| Formula | Symmetry | Theory | Mean Bader charge (Nb) [e] | Mean Bader charge (V) [e] | Mean Bader charge (Mn) [e] |
|---|---|---|---|---|---|
| Mn6 Nb1 V5 | Cmmm | r2SCAN | 0.45 | 0.61 | -0.58 |